Formula	Space group	System	Functional	Remark	Defect formation energy [eV]
ordered Sn0.5Ge0.25Si0.25O2	Cmm2	neutral V_O (site 4 of 4), 24-atom supercell, referenced to the pure elements	WC	doubtful: it includes the strain energy of another functional's geometry	3.5
B4 Cr1 Fe1	P-6m2	neutral V_B (site 1 of 2), 24-atom supercell, referenced to the pure elements	DFT-LDA	doubtful: it includes the strain energy of another functional's geometry	2.9
C4 Si1	R-3m	neutral V_Si, supercell size: 70 atoms, chemical potential limit: C-rich	r²SCAN	-	6.1
TaGe2 (tantalum digermanide)	P3212	neutral Ta_Ge, supercell size: 27 atoms, chemical potential limit: Ge-rich	GGA-PBEsol	-	2.4
N2 Ti1 W1	Cm	neutral W_Ti (site 2 of 2), 24-atom supercell, referenced to the pure elements	vdW-DF-C09	doubtful: it includes the strain energy of another functional's geometry	2.5
Al1 As1 Ga2 P2	P3m1	neutral Al_Ga (next to 3 As and 1 P), 24-atom supercell, referenced to the pure elements	PBE+D3	doubtful: it includes the strain energy of another functional's geometry	-0.3
ordered Mg0.25Cd0.25Zn0.5O	Pm	neutral V_Mg, 32-atom supercell, referenced to the pure elements	PET-OMat-S+D3(BJ) (machine-learned potential)	-	8.1
ordered Ge0.5Si0.5O2	Cmmm	neutral Ge_Si, 24-atom supercell, referenced to the pure elements	MACE-MPA-0 (machine-learned potential)	-	3.0
F3 Mg3 N1	Pm-3m	neutral V_N, 28-atom supercell, referenced to the pure elements	SevenNet-l3i5 (machine-learned potential)	-	5.0
ordered Sn0.25Ge0.625Si0.125	P3m1	neutral H_i, 32-atom supercell, referenced to the pure elements	rev-vdW-DF2	doubtful: it includes the strain energy of another functional's geometry	1.3
Na2SiO3 (disodium metasilicate)	Cmc21	neutral V_Na, 36-atom supercell, referenced to the pure elements	GGA-PBEsol	-	4.3
ordered Cd0.5Hg0.5S	P3m1	neutral V_Hg (site 2 of 3), 36-atom supercell, referenced to the pure elements	GGA-PBEsol	-	2.6
ThB6 (thorium hexaboride)	Pm-3m	neutral V_B, supercell size: 28 atoms, chemical potential limit: B-rich	GGA-PBEsol	doubtful	1.9
ordered In0.5Ga0.5AlO3	R3	neutral In_Al (site 2 of 2), 40-atom supercell, referenced to the pure elements	DFT-LDA	doubtful: it includes the strain energy of another functional's geometry	4.4
CoGa2O4 (cobalt gallate)	Fd-3m	neutral V_Ga, 28-atom supercell, referenced to the pure elements	GGA-PBE	doubtful	4.7
Hf2 S5 Se1 Zr1	-	neutral V_S (site 1 of 3) in a sheet, 36-atom supercell, referenced to the pure elements	GGA-PBEsol	-	3.2